Crystal; Space group; System; Theory; Remark; Result
MoSiTi; Pnma; -; HISS; -; calculated bandgap energy 0.0 eV
Au₁₂Ba; C2/m; neutral interstitial He, supercell size: 26 atoms; PBEsol; -; maximum host-atom displacement 0.828 Å
Al₄AuPd; -; (101)-oriented film, ~14 Å slab cut parallel to {111} of the cubic parent structure, with Sn occupying the outermost Al sites; optPBE-vdW; -; WF 4.4 eV
CGaTa₂ MAX phase; P6₃/mmc; Ge-for-C substitution, 1/8 substitution; r²SCAN; -; DOS near E_F (about ±0.4 eV) 0.384 states/eV per atom
(110)-oriented CoFeNi₃ surface; I4mm; 5.2 Å thick; LDA; -; "DOS near E_F (about ±0.2 eV) 1.594 states/eV per atom; electron spin polarization in an energy window around E_F -72.13 %; maximum atom-resolved spin moment 3.050 μB"
(100)-oriented BaInSnZn₂ surface; P4/nmm; 7.0 Å thick; HSE06; -; calculated bandgap energy 0.0 eV
(010)-oriented CN₄Zr₅ surface; Immm; 9.1 Å thick; HSE06; doubtful: it includes the strain energy of another functional's geometry; surface energy 1.6 J m-2
Al₂CoFe; -; (110)-oriented film, ca. 8 Å thick, outermost cobalt exchanged for platinum; PBEsol; -; "average nearest-neighbour interatomic distance 2.437 Å; thickness between the outermost atoms 6.371 Å; minimum distance d_min from a substitution site to any atom in the rest of the slab 2.491 Å"
Ca₂Ge₄PdPt₃; P4̄m2; neutral antisite Pd on the Pt sublattice (4-fold site), 30-atom simulation cell, with respect to the elemental phases; AM05; doubtful: it includes the strain energy of another functional's geometry; defect formation enthalpy ΔH_f 0.1 eV
CaCuLaPd; F4̄3m; -; HISS; -; DOS near E_F (about ±0.4 eV) 0.533 states/eV per atom
PS₂SeZn; C2/m; -; r2SCAN+D4; -; directionally averaged hole effective mass (harmonic mean) 0.636 m0
Al₂AsB₂P₃; P3m1; -; PET-MAD-S 1.6 (machine-learned potential); -; lowest optical phonon frequency at Γ (imaginary shown as negative) 74.43 1/cm